Computed values

Formula  Space group  Functional  Remark  Energy of mixing ΔE_mix (reference states: ZnWSe4 and CdWSe4, both in space group Pnc2) [meV per atom]
CdSe8W2Zn  P2  HSE06  doubtful: it includes the strain energy of another functional's geometry  3.850